DFT results

Formula; Symmetry; System; Functional; Remark; Calculated band-gap energy [eV]; expt.
Hg2SSe; P-4m2, no. 115; (001) biaxial strain, ε = +0.5%; PBEsol0; -; 0.6; -
MoSeTe; P3m1, no. 156; -; LDA; doubtful: the gap is so narrow that the bands may be crossed or inverted; 0.0; -
zinc-blende AlP; -; -4.5% axial strain in the [110] direction; LDA; -; 1.0; unstrained AlP (F-43m): band gap 2.5 eV (0 K)
Na2H2OS; Pm; -; HSE06@PBE; -; 4.0; -
Bi2Sb2S3Te3; R3m, no. 160; (001) biaxial strain, ε = +2%; HSE06; doubtful: the step to a band edge, which was taken from another method's bands, may not hold here; 0.5; -
VMoTe4; -; 2D sheet; PBE; -; 0.0; -
HfPtS4; P2/m, no. 10; -; GW (G0W0 from PBE); -; 1.4; -
FeVSi2; P21; -; r2SCAN; -; 0.0; -